Calculated properties

missing O atom with 2 Cl atoms added, near the boundary of amorphous SiO₂ on amorphous InGaZnO₄, 1.3 Å into the amorphous InGaZnO4 from interface 1
functional: DFT-r2SCAN
remark: one site in one model; a metastable level in HSE06; the glass itself may hold the carrier; includes a wider rearrangement of the stack; its depth differs with its charge; the same calculation in HSE06 missed its lab check
trap energy ET − EV for the +2/+1 transition, with respect to the a-InGaZnO₄ valence band: 1.12 eV